Calculated properties

1. a free-standing (-111) film of 6 cation layers cut from monoclinic (P21/c) Hf0.5Zr0.5O2, Hf and Zr in alternate planes, bare, doped with 2 Nd for Hf and 1 O vacancy per 44 Å² cell, dopants in the second cation layer: r²SCAN+rVV10 (remark: not checked against measurements; includes a move of the O vacancy to the surface) mean doping-induced bond-vector change in cation layer 1 from the dopant-side face 0.80 Å, mean doping-induced bond-vector change in cation layer 2 from the dopant-side face 0.59 Å, mean doping-induced bond-vector change in cation layer 3 from the dopant-side face 0.22 Å, mean doping-induced bond-vector change in cation layer 4 from the dopant-side face 0.10 Å, mean doping-induced bond-vector change in cation layer 5 from the dopant-side face 0.05 Å, mean doping-induced bond-vector change in cation layer 6 from the dopant-side face 0.03 Å
2. unsupported (101) thin film of I41/amd anatase TiO₂ with a thickness of 6 metal-atom layers, 2×1 cell, bare, doped with 1 Sr for Ti and 1 O vacancy per 39 Å² cell, dopants in the outermost cation layer: r²SCAN+rVV10 (remark: not checked against measurements; includes a lasting rearrangement of the host) mean doping-induced bond-vector change in cation layer 1 from the dopant-side face 0.87 Å, mean doping-induced bond-vector change in cation layer 2 from the dopant-side face 0.12 Å, mean doping-induced bond-vector change in cation layer 3 from the dopant-side face 0.05 Å, mean doping-induced bond-vector change in cation layer 4 from the dopant-side face 0.02 Å, mean doping-induced bond-vector change in cation layer 5 from the dopant-side face 0.01 Å, mean doping-induced bond-vector change in cation layer 6 from the dopant-side face 0.01 Å
3. free-standing (001) slab of polar orthorhombic (Pca21) ZrO₂ with 6 cation layers, polar axis c, 1×2 cell, with 2 × (OH⁻ added on the positive face and H⁺ added on the negative face), doped with 2 Al for Zr and 1 O vacancy per 53 Å² cell, dopants in the outermost cation layer at the polarization's negative face: r²SCAN+rVV10 (remark: not checked against measurements; includes a lasting rearrangement of the host) mean change on doping in the bond vectors of cation layer 1, counted from the polarization's positive face 0.01 Å, mean change on doping in the bond vectors of cation layer 2, counted from the polarization's positive face 0.01 Å, mean change on doping in the bond vectors of cation layer 3, counted from the polarization's positive face 0.03 Å, mean change on doping in the bond vectors of cation layer 4, counted from the polarization's positive face 0.07 Å, mean change on doping in the bond vectors of cation layer 5, counted from the polarization's positive face 0.30 Å, mean change on doping in the bond vectors of cation layer 6, counted from the polarization's positive face 0.73 Å
4. a free-standing (101) film of 6 cation layers cut from tetragonal (P42/nmc) ZrO2, indexed on a 3.6 × 3.6 × 5.2 Å cell, bare, doped with 1 Be for Zr and 1 O vacancy per 45 Å² cell, dopants in the second cation layer: r²SCAN+rVV10 (remark: not checked against measurements; the doped film is only metastable) mean doping-induced bond-vector change in cation layer 1 from the dopant-side face 0.55 Å, mean doping-induced bond-vector change in cation layer 2 from the dopant-side face 0.53 Å, mean doping-induced bond-vector change in cation layer 3 from the dopant-side face 0.18 Å, mean doping-induced bond-vector change in cation layer 4 from the dopant-side face 0.05 Å, mean doping-induced bond-vector change in cation layer 5 from the dopant-side face 0.03 Å, mean doping-induced bond-vector change in cation layer 6 from the dopant-side face 0.06 Å